Simulation summary

* ordered ScP0.25Sb0.75 in Cmmm, #65: r2SCAN meta-GGA formation energy -1.23 eV/atom
* ordered Cd0.25Mg0.75S0.75Se0.25 in R3m, #160: r2SCAN meta-GGA formation energy -1.40 eV/atom
* Bi4O2S2TeSe in Cm, #8: HSE06+D3(BJ) formation energy -0.64 eV/atom
* Cs2MnF2Cl4 in I4/mmm, #139: r2SCAN meta-GGA formation energy -2.18 eV/atom
* Ca2Mn2Ge2C in C2/m, #12: DFT-LDA (remark: doubtful: it includes the strain energy of another functional's geometry) formation energy -0.33 eV/atom
* Ca4MgTe3S2 in Imm2, #44: DFT (PBEsol) formation energy -1.65 eV/atom
* Co8Sn in I4/mmm, #139: r2SCAN meta-GGA formation energy 0.07 eV/atom
* TaW2B6 in R-3m, #166: r2SCAN meta-GGA formation energy -0.28 eV/atom
* MoPd2 in Immm, #71: LAK (remark: doubtful: it includes the strain energy of another functional's geometry) formation energy 0.07 eV/atom
* TaPt3 in Pm-3m, #221: HSE06 hybrid DFT (remark: doubtful: it includes the strain energy of another functional's geometry) formation energy -0.66 eV/atom
* AuSbS2 in Pnma, #62: DFT-LDA formation energy -0.15 eV/atom
* Zr2HfN3 in Immm, #71: MACE-MPA-0 (machine-learned potential) formation energy -1.77 eV/atom
* BeZn4S3Te2 in R3m: HSE06 hybrid DFT formation energy -0.71 eV/atom
* ordered Sr0.5Ca0.5Al0.5Ga0.5 in F-43m, #216: SevenNet-0 (machine-learned potential) formation energy -0.20 eV/atom
* AgNaSn2I6 in R3: WC formation energy -0.92 eV/atom
* TiMo3CN in Imm2: HSE06 hybrid DFT (remark: doubtful: it includes the strain energy of another functional's geometry) formation energy -0.43 eV/atom
* ordered In0.6Al0.4P0.4As0.6 in R3m, #160: SevenNet-l3i5 (machine-learned potential) formation energy -0.34 eV/atom
* Ga2Al3BN2As4 in Cm, #8: DFT (PBEsol) formation energy -0.18 eV/atom
* WTiSiN in Pmm2: AM05 (remark: doubtful: it includes the strain energy of another functional's geometry) formation energy -0.52 eV/atom
* ordered Mg0.75Hg0.25O in C2/m, #12: r2SCAN meta-GGA formation energy -2.18 eV/atom
* LaGe2 in R-3m, #166: rev-vdW-DF2 (remark: doubtful: it includes the strain energy of another functional's geometry) formation energy -0.60 eV/atom
* Cu3Si in P4/mmm, #123: PET-MAD-S 1.6 (machine-learned potential) formation energy -0.03 eV/atom [experiment: Cu3Si (phase not stated): formation enthalpy -13.6 kJ/mol]
* ordered Al0.25Ga0.75OF in P-6m2, #187: DFT (PBEsol) formation energy -2.41 eV/atom
* Pb4AtI7 in Cm, #8: rev-vdW-DF2 (remark: doubtful: it includes the strain energy of another functional's geometry) formation energy -0.91 eV/atom
* LaSi2NbO8 in I-4m2, #119: DFT (PBEsol) formation energy -2.85 eV/atom
* Mg7Ga in P-6m2, #187: PET-MAD-S 1.6 (machine-learned potential) formation energy -0.02 eV/atom
* Mo2PtRh in I4/mmm, #139: MACE-MPA-0 (machine-learned potential) formation energy -0.24 eV/atom
* WMo3S4Se2Te2 in P3m1: rVV10 formation energy -0.61 eV/atom
* CaCu2Zn2B in P4/mmm, #123: TPSS formation energy 0.00 eV/atom
* YLuH4S4Cl2 in Pm, #6: BEEF-vdW formation energy -1.17 eV/atom
* ordered Ru2Ge0.5Si0.5 in P4/mmm, #123: r2SCAN meta-GGA formation energy 0.05 eV/atom
* ordered Mg0.25Cd0.75S0.5Te0.5 in Fmm2, #42: r2SCAN meta-GGA formation energy -0.82 eV/atom